Q: What does r²SCAN give for an O atom (bonded to 1 Ga and 2 Zn; 2.51 Å from the defect) at an O vacancy (charge +2; the missing O was bonded to 2 In and 2 Zn; nearest metals Zn at 2.1 Å, In at 2.3 Å, In at 2.4 Å, Zn at 2.6 Å and Ga at 3.2 Å) in amorphous InGaZnO4 (remark: not checked against measurements; a learned potential made the glass; without the cell's charged background, about 0.2 eV higher per unit of positive charge; with the core hole its sign may differ)?
A: The initial-state O 1s binding-energy shift (relative to its element's mean in the defect-free film) is -0.05 eV and the initial-state O 1s binding-energy shift (relative to the same atom without the defect) is 0.65 eV.